tetragonal BiLa6Sn in No. 123, neutral antisite Sn on the Bi sublattice (Sn_Bi), 32-atom host supercell | r²SCAN+SOC | density of states within about 0.4 eV of the Fermi energy: 1.183 states/eV per atom
hexagonal Nb3Te4 in No. 176, Nb-site Ca (Ca_Nb), 1 out of 12 | r2SCAN | density of states within about 0.4 eV of the Fermi energy: 0.409 states/eV per atom
A15 Mo3Pt, Pt-site Ir (Ir_Pt), 12.5% Ir doping | PBEsol (remark: doubtful) | density of states within about 0.4 eV of the Fermi energy: 1.010 states/eV per atom
tetragonal GaMn2Mo in No. 123, Mo-site W (W_Mo), 12.5% W doping | BEEF-vdW | density of states within about 0.4 eV of the Fermi energy: 0.947 states/eV per atom | DOS spin polarization near EF: -31.25 % | highest spin moment of any atom: 0.864 Bohr magnetons